Calculated properties

Formula, Space group, Case, Functional, Remark, Result
V₃Fe₄Ga, No. 166, -, r²SCAN+SOC, -, magnetic anisotropy constant -0.067 MJ/m³; magnetic anisotropy energy -0.0060 meV per magnetic atom
Cr₂ZnC, No. 194, -, r2SCAN, -, Curie Weiss temperature -190 K
LaIr3Si2, P6/mmm, -, r2SCAN, -, quadrupole coupling size (Ir) 197 MHz; highest NQR line (Ir) 105 MHz
BaNiO₂, No. 63, "Pr incorporated on the Ba sublattice, in the growth that favours it most", r²SCAN with HSE06 band edges, further charges may be stable, formation energy with Fermi level at valence band top (charge +1) -0.19 eV